Simulation summary

With r²SCAN, we obtain for boron nitride (space group F$\bar{4}$3m) (under [110] uniaxial tensile stress) (remark: this method missed its lab check; in r2SCAN an instability sets in before the peak) an ideal tensile strength (first peak of the true stress) of 86.2 GPa and a ratio of the ideal strength to the Young's modulus of 0.093. Calculations on the Σ11 (113)[1-10] symmetric tilt grain boundary in fcc Ir (pulled along its normal at 0 K with the lateral lattice held, 22-site bicrystal 2.7 Å across at its narrowest with boundaries 13 Å apart, 450 eV cutoff) with GGA-PBEsol (remark: not checked against measurements; usually a few % past an instability) yield an ideal tensile strength (the highest normal stress) of 40.0 GPa. With r²SCAN, we obtain for an ordered alloy with S on 1 of 8 As sites in GaAs (space group F-43m) (neutral Ga8As7S cell of symmetry F-43m, in tension along [111], other stresses relaxed) (remark: not checked against measurements; earlier instabilities weren't tested) an ideal tensile strength (first peak of the true stress) of 9.44 GPa, an engineering tensile strain at the peak stress of 11.9 % and a change in the ideal tensile strength from the pure host's of -28.2 %. With r²SCAN, we obtain for tantalum metal (space group Im$\bar{3}$m) ([100] tensile test under a steady hydrostatic tensile preload of 2 GPa, otherwise free to deform, stress and strain zeroed after preloading) (remark: not checked against measurements) an ideal tensile strength (first peak of the true stress) of 13.3 GPa and an engineering tensile strain at the peak stress of 16.4 %.